First-principles data

zinc-blende gallium nitride, under uniaxial strain of +1.5% in the [001] direction; Tersoff (force field); elastic strain energy: 1.296 meV atom⁻¹; tension-positive uniaxial stress: 2.463 GPa
Ti3Ta3Al2C4 (P3m1), +0.5% biaxial strain in the (10-10) plane; DFT (PBEsol); DOS within ~0.4 eV of EF: 0.309 states/eV per atom; elastic strain energy: 0.914 meV atom⁻¹; half-trace of the in-plane stress tensor (compression negative): 2.125 GPa
YFe5 (P6/mmm, no. 191); DFT-LDA; DOS within ~0.2 eV of EF: 0.971 states/eV per atom; spin polarization ratio near the Fermi energy: -2.09 %; highest spin magnetic moment among all atomic sites: 1.880 μB
LaTiNO2 (Pmma, no. 51); DFT (PBEsol); E_f: -2.8 eV/atom
Sr2AlTaO6 (P4/mmm), on the lattice of Ba2AlTaO6; DFT (PBEsol); K0: 139 GPa
W2MnNi3Ga2 (Pn-3m, no. 224); DFT (PBE); lattice parameter along the a axis: 5.917 Å
MgZnSiO4 (Imma, no. 74); DFT (PBEsol); lattice parameter along the a axis: 5.629 Å; unit-cell edge length b: 5.759 Å; unit cell dimension c: 8.518 Å; ρ: 4.372 g/cc; average nearest-neighbor distance: 1.854 Å; shortest center-to-vertex distance in the Zn coordination polyhedron: 2.031 Å
Co (Im-3m); DFT (PBE) (remark: doubtful: the cell is unstable against strain in DFT); C11: 181.3 GPa; C12: 208.3 GPa; C44: 130.5 GPa; Hill-averaged shear modulus GH: 46.67 GPa; Young's modulus E in the Hill approximation: 130.1 GPa; Hill-averaged Poisson ratio: 0.393 [experimental value: Co (P63/mmc): shear modulus = 78.5 GPa (298 K); Co (hcp, P63/mmc): Young's modulus = 206 GPa, Poisson's ratio = 0.311 (polycrystal)]